According to GGA-PBEsol, trigonal GaCaSiH (P3m1) (+3% biaxial strain in the (0001) plane, other dimensions held) has a minimum distance from Ca to its nearest neighbors of 2.429 Å and a distance from Ca to its farthest first-shell neighbor of 2.429 Å.